Simulation summary

diamond cubic Si, (Sn_Si–V_Si) defect complex, charge +1, spin 1/2, about C2h symmetry, nucleus: Si with 3 Si at 2.35 to 2.39 Å and 1 Sn at 2.87 Å, with the most spin, mean of 2 alike / r2SCAN on HSE06 geometries (remark: sensitive to the k-mesh) / net spin on the atom (in its Voronoi cell): 0.185 electrons